Simulation summary

Within HSE06 hybrid DFT, tetragonal NdCuOTe in P4/nmm (temperature: 300) is found to have a lattice thermal conductivity in its best direction at 300 K by the Boltzmann equation in HSE06 of 2.28 W/(m K), a mean lattice thermal conductivity with one isotope of each element at 300 K by the Boltzmann equation in HSE06 of 1.78 W/(m K), a share of the heat-carrying phonons' scattering that is by four-phonon collisions at 300 K by the Boltzmann equation in HSE06 of 22.4 %, a free path beyond which half of the heat is carried at 300 K by the Boltzmann equation in HSE06 of 3.5 nm, a lattice thermal conductivity along a at 300 K by the Boltzmann equation in HSE06 of 2.28 W/(m K) and a lattice thermal conductivity along b at 300 K by the Boltzmann equation in HSE06 of 2.28 W/(m K).
Within HSE06 hybrid DFT, orthorhombic InAsSe in Pbam is found to have a computed least direct gap of 1.38 eV.